When the (100) surface plane of AuKS (space group Cmcm, no. 63) (15.7-Å-thick slab) is calculated with r²SCAN+D4, the ionisation energy is 4.5 eV.
We ran SevenNet-l3i5 (machine-learned potential) on Ge2NiPd (space group Pmn21, no. 31) and found that its lowest zone-centre optic mode frequency (negative when imaginary) is 75.05 cm-1.
We ran DFT-r2SCAN on the (11-20) surface plane of LuNaS2 (space group R-3m, no. 166) (5.8-Å-thick slab) and found that its ⟨d_NN⟩ is 2.642 Å, its z_max − z_min of the slab's atomic positions is 3.958 Å and its closest atom–atom distance is 2.544 Å.
When a neutral vacancy on the Ge sublattice (v_Ge) in A15 GeV3 (V-rich limit, 32-atom supercell) is calculated with PET-MAD-S 1.6 (machine-learned potential), the defect formation energy is 2.9 eV.
When a neutral vacancy on the Nb sublattice (V_Nb) (site 2 of 2) in ordered Ta0.4Nb0.6N (space group P-6m2, no. 187) (supercell size: 40 atoms) is calculated with vdW-DF2, the density of states within about 0.4 eV of the Fermi energy is 0.226 states/eV per atom.
When the (11-20) surface of In2NAs (space group P3m1) (7.7 Å film) is calculated with DFT-PBEsol, the calculated band-gap energy is 0.4 eV.
When the (100) surface plane of CGeSi2 (space group Pmn21, no. 31) (8.1-Å-thick slab) is calculated with DFT-PBE, the CBM depth below vacuum is 4.7 eV.
When a neutral O interstitial (O_i) in rutile-type O2Ru (supercell size: 24 atoms) is calculated with DFT-PBEsol, the density of states within about 0.4 eV of the Fermi energy is 0.617 states/eV per atom.
We ran DFT-PBEsol on GeO8Sn2Zr (space group I-4, no. 82) and found that its electron band mass is 0.28 m0.
When ordered Si1.5Ge0.5N2O (space group P1, no. 1) is calculated with DFT-PBE, the cell volume per atom is 13 Å^3/atom.
We ran DFT-PBE on a Ge substitutional on Sb (Ge_Sb) in ordered In0.5Al0.5P0.5Sb0.5 (space group R3m, no. 160) (25% Ge doping) and found that its density of states within about 0.4 eV of the Fermi energy is 0.149 states/eV per atom.
When ordered In0.25Ga0.75N (space group Cm, no. 8) is calculated with DFT-r2SCAN, the electron band mass is 0.14 m0.
When a neutral vacancy on the C sublattice (V_C) (6-fold site) in C3Ga4 (space group R-3m, no. 166) (supercell size: 28 atoms) is calculated with PBE+D3, the calculated highest occupied to lowest unoccupied eigenvalue gap is 0.000 eV.
When Co2HfSi2 (space group I4/mmm, no. 139) is calculated with DFT-PBEsol, the a-axis lattice constant is 3.689 Å, the lattice parameter c is 9.523 Å, the mass density is 9.035 g/cm3, the ⟨d_NN⟩ is 2.342 Å and the closest atom–atom distance is 2.214 Å.
When Na2TaNbO6 (space group R3) is calculated with DFT-PBE, the isotropic shear modulus μ (Hill approximation) is 38.58 GPa, the Hill Young's modulus E_H is 99.51 GPa, the C11 is 199.6 GPa, the C12 is 95.64 GPa, the C13 is 26.85 GPa and the C33 is 93.38 GPa.
We ran rev-vdW-DF2 on SSnTe (space group P3m1, no. 156) and found that its cell volume per atom is 27 Å^3/atom.
We ran PBEsol+D3(BJ) on a nanosheet of ordered InTe0.25Se0.5S0.25 (space group Pm, no. 6) (1 ML) (remark: doubtful) and found that its CBM depth below vacuum is 4.3 eV.
We ran DFT-r2SCAN on the (11-20) surface plane of ordered In0.2Ga0.6Al0.2P (space group R3m, no. 160) (5.9-Å-thick slab) and found that its surface formation energy is 0.9 J/m2.
We ran PBE+D3 on Li2GeO3 (space group Cmc21) (remark: doubtful: it includes the strain energy of another functional's geometry) and found that its ΔE_f is -2.0 eV per atom.
We ran DFT (LDA) on neutral Sb on the S site (Sb_S) in NiSSb (space group P213, no. 198) (24 atoms per supercell, pure elements as reference) (remark: doubtful: it includes the strain energy of another functional's geometry) and found that its defect formation energy is 1.0 eV.
When a neutral vacancy on the N sublattice (V_N) in In2NP (space group P-4m2, no. 115) (32 atoms per supercell, pure elements as reference) is calculated with DFT-r2SCAN (remark: doubtful: it includes the strain energy of another functional's geometry), the defect formation energy is 0.9 eV.
We ran DFT-PBEsol on the (11-20) surface plane of CaF2HfO2 (space group R3m, no. 160) (7.4-Å-thick slab) and found that its ionisation energy is 5.7 eV.
We ran r²SCAN+D3(BJ) on ordered Ba0.5Sr0.5HfO3 (space group Amm2, no. 38) (remark: doubtful) and found that its isotropic shear modulus μ (Hill approximation) is 105.5 GPa, its Hill Young's modulus E_H is 261.7 GPa, its ω_max(Γ) of the simulation cell is 809.3 cm-1, its ν_H is 0.240, its polycrystalline P-wave velocity is 6.218 km s⁻¹ and its polycrystalline transverse sound velocity is 3.636 km s⁻¹.
We ran HSE06@PBE on the (010) surface plane of monoclinic C2Ca-II (8.2-Å-thick slab) and found that its calculated E_g (direct) is 3.397 eV.
When ordered Na0.5Li0.5GaTe2 (space group I-4, no. 82) is calculated with PET-MAD-S 1.6 (machine-learned potential), the bulk modulus B_0 is 27 GPa.
We ran DFT-PBEsol on Pt substituting for Ni (16-fold site) in HfNi5 (space group F-43m) (1 in 20) and found that its substitution energy is -1.1 eV.
Experimentally, O2Si (phase not stated) has a mean surface energy of 0.287 J/m² (surface free energy in vacuo). We ran BKS (force field) on the (100) surface plane of stishovite (O2Si) (10.5-Å-thick slab) and found that its surface formation energy is 3.0 J/m2.
When the (100) surface of LaTiSi2 (space group Pmn21) (9.3 Å film) is calculated with DFT-PBEsol, the vacuum work function is 3.2 eV.
We ran DFT-r2SCAN on a Ga substitutional on Pb (Ga_Pb) in Cl6PbRb2 (space group Fm-3m, no. 225) (1/4 substitution) and found that its net spin magnetic moment per cell is 0.998 μB.
When the (11-20) surface plane of MgN2Sn (space group R3m, no. 160) (6.8-Å-thick slab) is calculated with DFT-HSE06, the CBM depth below vacuum is 4.5 eV.
When a neutral vacancy on the Br sublattice (V_Br) in BrCl2K3 (space group P-3m1, no. 164) (36 atoms per supercell, pure elements as reference) is calculated with MACE-MPA-0 (machine-learned potential), the defect formation energy is 2.9 eV.
We ran DFT-HSE06 on the (001) surface plane of orthorhombic AsCa3N (13.3-Å-thick slab) and found that its calculated band-gap energy is 1.0 eV.